formula & symmetry & method & remark & energy relative to the composition-weighted average of SrTaNO$_{2}$ and BaTaNO$_{2}$ in their Ima2 forms [meV/atom] \\
\hline
Ba1 N2 O4 Sr1 Ta2 & Cm, No. 8 & HSE06 & doubtful: the cell and its end members may not have kept one structure & 7.444 \\